First-principles data

According to RPBE//rev-vdW-DF2, the surface reaction cyclo[C(CHC)CH(O)CHCHCH](ads) → cyclo[C(CHC)CH(O)CHCCH](ads) + H(ads) on Rh(100) (remark: not checked against measurements) has an energy change of the surface reaction, each species adsorbed on its own of 0.68 eV.
According to rev-vdW-DF2, the reaction MoBr4* + H* → MoBr3* + HBr* on Si-terminated tetragonal MoSi2(112) precovered with 7.3 H per nm² (in-plane cell area 1.24 nm²) (remark: this method missed its lab check on clean surfaces' barriers; the layer rearranges into a higher form than its reference, and a lower one may exist; only an estimate, as no saddle converged; the clean surface's value is doubtful) has a ΔETS relative to the clean surface (gas-phase reference for both) of 1.89 eV.
At the PBEsol with a finer k-mesh on r2SCAN+rVV10 geometries level, a shorted capacitor of polar (Pca21) Hf0.5Zr0.5O2 (001) between Ta-ended TaN(111) electrodes (8 cation planes thick, ordered alloy, rock-salt TaN strained to fit the film, abrupt single-domain model, polarization counted from cubic fluorite, with 1/2 O removed and 1/2 N added for each outermost cation at its top interface, polarized toward the top interface) (remark: not checked against measurements; an electrode reconstructed; an electrode reconstructed in the reference capacitor; includes any change in the interface's reconstruction) shows an energy change from the stoichiometric interface (relative to O2 and N2 at 0 K, uncorrected) of 2.11 eV per O replaced.
According to r²SCAN, Sn diffusing by the vacancy mechanism in IrAl (No. 221) (from substitutional Sn on the Ir sublattice plus an Ir vacancy, the most stable pair having Sn on an Al site) (remark: this method missed its lab check; the ideal crystal is unstable in this method; may not be converged with the cell's size) has a diffusion activation energy at constant vacancy concentration of 3.99 eV.